crystal; space group; system; theory; quadrupole coupling eQVzz/h of ³³S [MHz]; net spin on the atom (in its Voronoi cell) [electrons]
quartz (silica); #154; S–Ga defect pair (S_O–Ga_Si), charge 0, spin 1/2, about C1 symmetry, nucleus: S with 1 Si at 2.12 Å and 1 Ga at 2.34 Å, part of the defect and with the most spin; DD-PBE0 on HSE06 geometries; -38.7; 0.875